| crystal | space group | system | method | remark | result |
|---|---|---|---|---|---|
| baddeleyite-type HfO2 | - | C-Cu pair (C_O–Cu_i) | PBE0 | the host may rearrange around C_O–Cu_i(+4); a level of C_O–Cu_i may be missing | binding energy (C_O^3+ + Cu_i^+ ⇌ (C_O–Cu_i)^4+, positive means attraction) 0.11 eV |
| α-Al2O3 | R-3c | C on Al's site next to Hf on Al's site | PBE0 | C_Al–Hf_Al(0) has rearranged away from the named sites | binding energy (C_Al^- + Hf_Al^+ ⇌ (C_Al–Hf_Al)^0, positive means attraction) 1.98 eV |
| monoclinic ZrO2 | - | C-F pair (C_O–F_O) | HSE06 hybrid DFT | - | binding energy (EF = Ev + Eg/2, positive means attraction) -0.13 eV; binding energy (n-type limit, EF = Ec, positive means attraction) 0.49 eV; binding energy (neutral defects, positive means attraction) 2.26 eV |
| low quartz (SiO2) | - | Ga-Hf pair (Ga_Si–Hf_Si) | r2SCAN meta-GGA | Ga_Si–Hf_Si(-1) is lower with its parts further apart | binding energy (Ga_Si^- + Hf_Si^0 ⇌ (Ga_Si–Hf_Si)^-, positive means attraction) -0.14 eV |